compound	symmetry	functional	calculated least direct gap [eV]	density [g/cm³]	energy above competing phases [meV/atom]	measured
Cu2HgSiS4	Pmn21	HSE06 hybrid DFT	1.69	5.14	-30	density = 5.2271 g/cm³ (orthorhombic, X-ray density)